{"formula": "ZnGa2Al9", "sg": "P4/mmm, No. 123", "xc": "DFT-r2SCAN", "compression modulus [GPa]": 85}
{"formula": "CaRe2O8", "sg": "P-3m1, No. 164", "xc": "r2SCAN+rVV10", "compression modulus [GPa]": 28}
{"formula": "TaAu5", "sg": "P4/mmm, No. 123", "xc": "DFT-r2SCAN", "compression modulus [GPa]": 166}
{"formula": "AgCO2", "sg": "P21/c", "xc": "DFT-r2SCAN", "compression modulus [GPa]": 51}